- Q³ α-cristobalite SiO2(101) surface (4.9 SiOH nm⁻²), band of the O-H stretch of weakly hydrogen-bonded OH bonded to Si (the higher in wavenumber of 2 such; 2 modes per cell) at the reacting site before the step O-H* + Mo(NMe2)4 → O-Mo(NMe2)3* + HNMe2, 1.6 nm² supercell: r2SCAN+rVV10 (remark: such values missed their lab check in r2SCAN+rVV10; rough for a hydrogen-bonded group) anharmonic vibrational frequency in the Morse approximation 3582 cm⁻¹
- β-Si3N4(0001) covered with NH2 (6.0 nm⁻²) and NH (6.0 nm⁻²), band of the less bonded N-H stretch of hydrogen-bonded NH2 bonded to Hf and Si (one mode per cell) at the reacting site before the step N-HfCl3* + NH3 → N-HfCl2(NH2)* + HCl (earlier: HfCl4 binds at N-H and loses Cl as HCl), 1.5 nm² supercell: r2SCAN+rVV10 (remark: such values missed their lab check in r2SCAN+rVV10; rough for a hydrogen-bonded group) anharmonic vibrational frequency in the Morse approximation 3312 cm⁻¹
- hydroxylated α-Al2O3(0001) with a bridging OH density of 15.3 nm⁻², band of the O-H stretch of hydrogen-bonded OH bonded to two Al (the lower in wavenumber of 2 such; one mode per cell) at the reacting site after the step O-H* + SiPh(OMe)3 → O-SiPh(OMe)2* + MeOH, 1.4 nm² supercell: r2SCAN+rVV10 (remark: such values missed their lab check in r2SCAN+rVV10; the product may have lower forms; rough for a hydrogen-bonded group) anharmonic vibrational frequency in the Morse approximation 3382 cm⁻¹